DFT results

LaCu2SnSb (Cmme), Pd substituting for Cu (5-fold site), 1 in 12
functional: HISS
D(E) averaged from about 0.4 eV below to about 0.4 eV above EF: 0.142 states/eV per atom

niggliite (PtSn), W-on-Pt substitution (W_Pt), 1-in-16 replacement
functional: SevenNet-0 (machine-learned potential)
substitution energy: 2.06 eV

Fe6Al2B (P-62m), neutral Al-on-Fe antisite (Al_Fe) (13-fold site), supercell size: 27 atoms
functional: DFT-r2SCAN
D(E) averaged from about 0.4 eV below to about 0.4 eV above EF: 0.461 states/eV per atom
spin polarisation of the electronic states near the Fermi level: -54.21 %
total magnetization of the cell: 39.8 Bohr magnetons
maximum site-projected spin moment: 2.640 Bohr magnetons

Cu3AsTe4 (Pmn21), (110) facet, 10.9 Å thick layer
functional: HISS
D(E) averaged from about 0.2 eV below to about 0.2 eV above EF: 0.404 states/eV per atom

C15 TiCo2, Ca-on-Ti substitution (Ca_Ti), 1-in-8 replacement
functional: DFT-r2SCAN
D(E) averaged from about 0.4 eV below to about 0.4 eV above EF: 1.293 states/eV per atom

BaIr2GaSn (P4/nmm)
functional: MACE-MPA-0 (machine-learned potential)
frequency of the lowest Γ-point optical mode (negative values denote imaginary frequencies): 51.44 cm⁻¹

InGaPSb (I212121), neutral Sb-on-P antisite (Sb_P), supercell size: 32 atoms
functional: DFT-HSE06
calculated widest band gap in the vicinity of the Fermi level: 0.885 eV
calculated energy separation between the highest filled and lowest empty states: 0.885 eV

ScRu6P4 (P-6m2)
functional: DFT (LDA)
D(E) averaged from about 0.4 eV below to about 0.4 eV above EF: 0.487 states/eV per atom